| compound | symmetry | case | functional | result |
|---|---|---|---|---|
| triclinic IrLa6I10 | P-1 | - | r2SCAN+rVV10 | magnetization M 0.00 μB/atom |
| alpha-W2La2O9 | - | tungsten-on-lanthanum antisite defect, site multiplicity 2, Wyckoff letter i, coordinates 0.12, 0.41, 0.27 | r2SCAN with HSE06 band edges | (3+/2+) thermodynamic transition level above the valence band edge 3.36 eV; (3+/2+) thermodynamic transition level below the conduction band edge 1.13 eV; (1−/2−) thermodynamic transition level above the valence band edge 3.99 eV; (1−/2−) thermodynamic transition level below the conduction band edge 0.50 eV |